tetragonal Y4SiGeS2(100) surface in #119, d_slab = 14.1 Å
functional: optB88-vdW
remark: doubtful: it includes the strain energy of another functional's geometry
surface formation energy: 0.94 J/m²

rhombohedral Hf2Zr5C7 in #166, neutral carbon vacancy (site 3 of 4), supercell of 42 atoms
functional: r²SCAN+SOC
density of states N(E) averaged over approximately E_F ± 0.4 eV: 0.141 states/eV per atom

orthorhombic MgCd3Se2Te2 in #35, bismuth-on-tellurium substitution, 1 in every 8 substituted
functional: DD-r²SCANH
remark: doubtful
calculated widest band gap in the vicinity of the Fermi level: 1.034 eV

orthorhombic V2Ru5Ir in #38, neutral iridium vacancy, supercell of 32 atoms
functional: OFR2
density of states N(E) averaged over approximately E_F ± 0.4 eV: 1.095 states/eV per atom